Simulation summary

compound	symmetry	method	mean density of states in a window of roughly ±0.4 eV centred on E_F [states/eV per atom]
Zr2Ru3In	P4/mmm, no. 123	DFT-LDA	0.446